Calculated properties

formula  space group  functional  result
ScGa2MoO6  C2/c, #15  r²SCAN+U  occupation n_3d per Sc atom 1.2; occupied Sc 3d band center relative to the valence band maximum -4.20 eV; occupation n_4s per Ga atom 0.5; occupied Ga 4s band center relative to the valence band maximum -6.97 eV; occupation n_4p per Ga atom 0.7; occupied Ga 4p band center relative to the valence band maximum -4.87 eV
Sc3Cu9Ga2  Immm  r2SCAN  occupation n_4p per Ga atom 2.9; Ga 4p-band center vs. EF (occupied states) -3.40 eV
SrEuBr2F2  P4mm, #99  r²SCAN+rVV10  occupation n_2p per F atom 5.7; occupied F 2p band center relative to the valence band maximum -7.46 eV
Rh3SnTe5  P2/m, #10  r2SCAN  occupation n_4d per Rh atom 8.3; Rh 4d-band center vs. EF (occupied states) -3.12 eV; occupation n_5s per Sn atom 1.6; Sn 5s-band center vs. EF (occupied states) -7.38 eV; occupation n_5p per Sn atom 2.4; Sn 5p-band center vs. EF (occupied states) -3.15 eV
C14H14Mn2NO8P  P-1, #2  r²SCAN+rVV10  occupation n_2p per N atom 3.7; occupied N 2p band center relative to the valence band maximum -5.48 eV; occupation n_1s per H atom 0.7; occupied H 1s band center relative to the valence band maximum -4.71 eV; occupation n_3d per Mn atom 6.1; occupied Mn 3d band center relative to the valence band maximum -1.76 eV
MnFeCl5  C2/c, #15  r²SCAN+U+rVV10  occupation n_3d per Mn atom 5.2; occupied Mn 3d band center relative to the valence band maximum -3.36 eV; occupation n_3d per Fe atom 5.9; occupied Fe 3d band center relative to the valence band maximum -6.47 eV; occupation n_3p per Cl atom 5.6; occupied Cl 3p band center relative to the valence band maximum -2.81 eV
Rb2In2B2P4O16(OH)2  P-1  r2SCAN  occupation n_1s per H atom 0.3; occupied H 1s band center relative to the valence band maximum -6.48 eV; occupation n_2p per B atom 1.1; occupied B 2p band center relative to the valence band maximum -6.44 eV; occupation n_3p per P atom 1.1; occupied P 3p band center relative to the valence band maximum -5.02 eV
Ta5V5Ge6  Amm2, #38  r2SCAN  occupation n_4p per Ge atom 3.0; Ge 4p-band center vs. EF (occupied states) -4.04 eV
WMo2Te2Se4  P3m1, #156  r²SCAN+rVV10  occupation n_5d per W atom 5.3; occupied W 5d band center relative to the valence band maximum -2.42 eV; occupation n_4d per Mo atom 5.2; occupied Mo 4d band center relative to the valence band maximum -3.30 eV; occupation n_5s per Te atom 1.8; occupied Te 5s band center relative to the valence band maximum -11.37 eV
Mn2FeNiN  P4/mmm, #123  r2SCAN  occupation n_3d per Mn atom 5.6; Mn 3d-band center vs. EF (occupied states) -2.84 eV; occupation n_3d per Fe atom 6.5; Fe 3d-band center vs. EF (occupied states) -3.30 eV; occupation n_3d per Ni atom 8.9; Ni 3d-band center vs. EF (occupied states) -1.89 eV
Sc3Cu2Ga4  C2/m  r2SCAN  occupation n_3d per Sc atom 1.9; Sc 3d-band center vs. EF (occupied states) -2.04 eV; occupation n_3d per Cu atom 9.7; Cu 3d-band center vs. EF (occupied states) -3.47 eV; occupation n_4s per Ga atom 1.1; Ga 4s-band center vs. EF (occupied states) -6.97 eV
C13H12N4O7  P-1, #2  r²SCAN+rVV10  occupation n_2p per C atom 2.6; occupied C 2p band center relative to the valence band maximum -5.22 eV; occupation n_1s per H atom 0.6; occupied H 1s band center relative to the valence band maximum -6.22 eV; occupation n_2p per O atom 4.5; occupied O 2p band center relative to the valence band maximum -3.81 eV
C6H8N10O10  P-1  r²SCAN+rVV10  occupation n_2p per C atom 2.0; occupied C 2p band center relative to the valence band maximum -5.12 eV; occupation n_1s per H atom 0.4; occupied H 1s band center relative to the valence band maximum -7.50 eV; occupation n_2p per O atom 4.3; occupied O 2p band center relative to the valence band maximum -3.72 eV
Cs2BaHgBr6  P2_1/c, #14  r²SCAN+rVV10  occupation n_5p per Cs atom 6.0; occupied Cs 5p band center relative to the valence band maximum -6.53 eV; occupation n_5p per Ba atom 6.0; occupied Ba 5p band center relative to the valence band maximum -11.16 eV; occupation n_5d per Hg atom 10; occupied Hg 5d band center relative to the valence band maximum -5.22 eV
RbHgGaF6  P312, #149  r2SCAN  occupation n_4p per Ga atom 0.5; occupied Ga 4p band center relative to the valence band maximum -3.26 eV; occupation n_2p per F atom 5.7; occupied F 2p band center relative to the valence band maximum -2.01 eV
C14H17BrN2  P2_1, #4  r²SCAN+rVV10  occupation n_4p per Br atom 5.7; occupied Br 4p band center relative to the valence band maximum -0.51 eV
C5H9FN2O3  P212121  r²SCAN+rVV10  occupation n_2p per N atom 4.0; occupied N 2p band center relative to the valence band maximum -5.97 eV; occupation n_2p per F atom 5.3; occupied F 2p band center relative to the valence band maximum -4.82 eV
In2Sn2S3  C2/c  r²SCAN+rVV10  occupation n_5s per In atom 1.5; In 5s-band center vs. EF (occupied states) -4.46 eV; occupation n_5p per In atom 1.3; occupation n_5s per Sn atom 1.7; Sn 5s-band center vs. EF (occupied states) -6.63 eV; occupation n_5p per Sn atom 1.8
Ba2PbZrO6  Fm-3m, #225  r2SCAN  occupation n_5p per Ba atom 5.9; occupied Ba 5p band center relative to the valence band maximum -10.62 eV; occupation n_6s per Pb atom 0.9; occupied Pb 6s band center relative to the valence band maximum -6.81 eV; occupation n_6p per Pb atom 0.9; occupied Pb 6p band center relative to the valence band maximum -3.34 eV
RhBiAs  P2_1/c, #14  r2SCAN  occupation n_4s per As atom 1.7; As 4s-band center vs. EF (occupied states) -11.28 eV; occupation n_4p per As atom 3.4; As 4p-band center vs. EF (occupied states) -3.58 eV
Pb3ZrTi2O9  Cm, #8  r2SCAN  occupation n_3d per Ti atom 2.0; occupied Ti 3d band center relative to the valence band maximum -3.46 eV; occupation n_2p per O atom 4.9; occupied O 2p band center relative to the valence band maximum -2.65 eV
NbVAl2  I4/mmm  r2SCAN  occupation n_4d per Nb atom 4.5; Nb 4d-band center vs. EF (occupied states) -2.27 eV; occupation n_3d per V atom 3.9; V 3d-band center vs. EF (occupied states) -1.72 eV; occupation n_3p per Al atom 2.3; Al 3p-band center vs. EF (occupied states) -3.51 eV
LaFe2Al  Pmma  r2SCAN  occupation n_3p per Al atom 2.2; Al 3p-band center vs. EF (occupied states) -2.18 eV
YCoB5O10  P2_1/c, #14  r²SCAN+U  occupation n_4d per Y atom 1.1; occupied Y 4d band center relative to the valence band maximum -3.46 eV; occupation n_3d per Co atom 7.2; occupied Co 3d band center relative to the valence band maximum -2.25 eV; occupation n_2p per B atom 1.1; occupied B 2p band center relative to the valence band maximum -5.78 eV
CaMg3Pd  Pnma, #62  r2SCAN  occupation n_4d per Pd atom 9.7; Pd 4d-band center vs. EF (occupied states) -3.33 eV
Sr3GaGe3  C2/m, #12  r2SCAN  occupation n_4p per Ge atom 3.5; Ge 4p-band center vs. EF (occupied states) -2.30 eV
LaFe2B2  I4/mmm  r2SCAN  occupation n_5d per La atom 2.0; La 5d-band center vs. EF (occupied states) -2.85 eV; occupation n_4f per La atom 0.2; La 4f-band center vs. EF (occupied states) -1.92 eV; occupation n_3d per Fe atom 6.8; Fe 3d-band center vs. EF (occupied states) -2.54 eV
HfZrO  P2_1/c, #14  r2SCAN  occupation n_5d per Hf atom 2.7; Hf 5d-band center vs. EF (occupied states) -2.30 eV; occupation n_4d per Zr atom 2.9; Zr 4d-band center vs. EF (occupied states) -2.10 eV; occupation n_2p per O atom 4.8; O 2p-band center vs. EF (occupied states) -7.20 eV
L12 UTl3  -  r2SCAN  occupation n_6d per U atom 2.6; U 6d-band center vs. EF (occupied states) -2.46 eV; occupation n_5f per U atom 2.9; U 5f-band center vs. EF (occupied states) -0.82 eV; occupation n_6s per Tl atom 1.3; Tl 6s-band center vs. EF (occupied states) -6.33 eV
MgHfAu2  P4/mmm, #123  r2SCAN  occupation n_5d per Hf atom 3.2; Hf 5d-band center vs. EF (occupied states) -2.72 eV; occupation n_5d per Au atom 9.6; Au 5d-band center vs. EF (occupied states) -5.28 eV
LaIr2As2  P4/nmm  r2SCAN  occupation n_4s per As atom 1.5; As 4s-band center vs. EF (occupied states) -12.25 eV; occupation n_4p per As atom 3.4; As 4p-band center vs. EF (occupied states) -4.84 eV
LaMgPtAl  Amm2, #38  r2SCAN  occupation n_5d per La atom 2.4; La 5d-band center vs. EF (occupied states) -2.44 eV; occupation n_4f per La atom 0.2; La 4f-band center vs. EF (occupied states) -1.95 eV; occupation n_5d per Pt atom 9.1; Pt 5d-band center vs. EF (occupied states) -3.88 eV